Calculated properties

## tetragonal Y2MgAu6(114) surface in I4/mmm
r2SCAN results
vacuum work function: 3.6 eV